[HSE06 (VASP, on a learned potential's structure)] Si hopping along O-Si⁴⁺-O in amorphous SiO2, model A (around 66: Si-O-Si 134° and 140°): hop reaction energy (E_FS − E_IS) = 5.43 eV